Computed values

DFT-HSE06 predicts that intermetallic Pd3Cu2Au3 [Amm2] (remark: doubtful: it includes the strain energy of another functional's geometry) has an E_f of -0.16 eV/atom.
DFT-r2SCAN gives Ir7Rh3 [C2/m] an a of 13.81 Å, a b-axis length of 3.831 Å, a lattice parameter c of 5.414 Å, a crystal density of 19.56 g/cc, an average nearest-neighbor distance ⟨dNN⟩ of 2.696 Å and a cell angle beta (conventional cell) of 101.3 deg.
EV93 predicts that the (001) surface plane of palladium gold indium antimonide (Pd6Au3In2Sb) [Immm] (12.9 Å slab) has a density of states within about 0.2 eV of the Fermi energy of 0.426 states/eV per atom.
r2SCAN+D3(BJ) gives a F atom occupying an O lattice site (next to 1 Ge and 1 Si) in GeSiN2O [Pc] (substitution level 1/8) a theoretical largest Eg near the Fermi energy of 1.417 eV and a theoretical energy gap between occupied and unoccupied states of 1.018 eV.
DFT-r2SCAN gives a Mn atom occupying a Co lattice site in iron cobalt phosphide (Fe3CoP4) [Pm] (substitution level 1/4) a density of states within about 0.4 eV of the Fermi energy of 0.337 states/eV per atom, a net magnetic moment of the simulation cell (spin only) of 6.888 μB and a max. atomic spin moment ms of 0.940 μB.
DFT-HSE06 gives the W2VGeSi5 (110) surface [I4mm] (6.8 Å slab) (remark: doubtful: it includes the strain energy of another functional's geometry) a surface energy γ of 2.44 J/m2.
DFT-r2SCAN gives Ga substituting for Zn in MgYAu2Zn2 [P-3m1] (1 in 12) a substitution energy of -0.23 eV.
r2SCAN-L predicts that a neutral Ag-site vacancy in intermetallic RuAg2Zn5 [Fmmm] (vs. pure elements, 32 atoms/cell) (remark: doubtful: it includes the strain energy of another functional's geometry) has a formation enthalpy of 0.24 eV.
DFT-r2SCAN gives a Ti atom occupying an Y lattice site in intermetallic MgYCu2 [Fm-3m] (substitution level 1/8) a density of states within about 0.4 eV of the Fermi energy of 0.618 states/eV per atom.
HISS gives GaIn4P2As3 [C2] a theoretical bandgap of 1.24 eV.
DFT (LDA) predicts that a Ni atom occupying a Co lattice site in Co2Pt2SiGe [P4mm] (Ni doping level: 25%) has a density of states within about 0.4 eV of the Fermi energy of 0.709 states/eV per atom.
DFT-r2SCAN gives a neutral Ir vacancy in Ba2IrAgN [P4/mmm] (30-atom cell, from the pure elements) a formation enthalpy of 2.72 eV.